Computed values

Crystal & Symmetry & System & Method & Density of states within about 0.4 eV of the Fermi energy [states/eV per atom] \\
\hline
SnGe$_{2}$Sb$_{2}$Te$_{6}$ & R3m, rhombohedral & at 2 GPa & LDA & 0.274 \\